Computed values

| Formula | Case | Functional | Remark | Shift of the electron barrier (positive if the effective work function rises) [eV] |
|---|---|---|---|---|
| F_O in the TiN(111)/m-HfO₂(001)/TiN(111) stack | 2.2 Å from the terminating plane of the electrode at interface 1, local bonding 2 Hf + 1 Ti, density per area 6.3×10¹³ cm⁻² | r2SCAN meta-GGA | one site in one model; only its sign was checked against measurements | -0.06 |